Computed values

* (010)-oriented Fe4Co surface (Fmmm, orthorhombic), 5.9 Å film: PBEsol+DMFT maximum long-time d-shell magnetic moment in the paramagnetic phase 2.354 μ_B, maximum short-time (τ = 0) d-shell moment 2.657 μ_B
* CdAl4Sb3AsSe (Pm): r²SCAN lowest photon energy hν with α ≥ 10 μm⁻¹ 2.587 eV, 589 nm reflectivity 31.43 %, index of refraction n for 589 nm light 3.546, k (589 nm) 0.141, index of refraction n for 193 nm light 1.158, k (193 nm) 2.379
* InZnVF6 (P312): PBEsol volume 15.9 A^3/atom
* scandium aluminate perovskite (Pnma, orthorhombic), Sc-site Pb, 1 in 8: r2SCAN+rVV10 calculated widest band gap in the vicinity of the Fermi level 2.607 eV, calculated energy gap between occupied and unoccupied states 0.343 eV
* (11-20)-oriented BaBi2O6 surface (P-31m, trigonal), 11.2 Å film: r²SCAN surface energy per unit area 0.94 J m-2
* zinc selenide, Zn-site Pb, 12.5% Pb: r²SCAN length of lattice vector a 5.823 Å, average of the 4 shortest interatomic distances from the doping site 2.806 Å, per-atom volume change ΔV/V_0 8.583 %
* ScHfPt (Pnma, orthorhombic), neutral Pt-site vacancy, 24-atom cell: HSEsol DOS within ~0.4 eV of E_F 0.471 states/eV per atom
* EuC2 (I4/mmm), (100) surface, 9.5 Å film: HSE06 magnetic moment 2.29 μ_B/atom
* HfNi2Si2 (I4/mmm, tetragonal), Hf-site Au, 1 in 5: LDA (remark: doubtful: it includes the strain energy of another functional's geometry) substitution energy E_sub 3.98 eV
* La3IrNi2Sn3 (P-62m): PBEsol volume 21.8 A^3/atom
* Sr2PtNiO6 (R-3), (11-20) surface, 8.3 Å film: HSE06 (remark: doubtful) calculated bandgap 0.46 eV
* Ni7Au2 (P-31m), Cu substituting for Ni (next to 6 Au and 6 Ni), 1 in 21: r²SCAN substitution energy E_sub -0.16 eV